DFT results

Y-Co-Al-Ga compound Y2Co4AlGa3 in Amm2, orthorhombic
functional: DFT-PBEsol
remark: without LO-TO splitting
top optical phonon: 378 cm-1